First-principles data

Calculations on a top In atom (originally bonded to 5 O) carrying 3 Cl and 1 TMEDA (the surface has 3 H on its O atoms; TMEDA = tetramethylethylenediamine) on bare (111) facet of bixbyite-structured In2O3 (surface area of 1.78 nm² per cell) with r2SCAN+rVV10 (remark: a state may be metastable) yield a Bader charge of the In atom of 1.76 e, a total Bader charge of the ligands of -1.73 e, an outward displacement of the In atom of 2.50 Å, a length of the In atom's shortest bond to the surface of 2.14 Å and a number of the In atom's remaining bonds to the surface of 1.